As dangling bond (backed by one As, one Ga and one In) with added H near the interface of Al2O3 on As-terminated In0.5Ga0.5As(001), d = 0.9 Å into In0.5Ga0.5As, interface 1: upper As-term. In0.5Ga0.5As(001)/Al2O3
functional: r²SCAN
remark: one site in one model; one charge is only metastable; a lower structure may be missing; the defect moves or rebonds away from this site; the same calculation in HSE06 missed its lab check
transition level above valence band of In0.5Ga0.5As (0/-1): 0.84 eV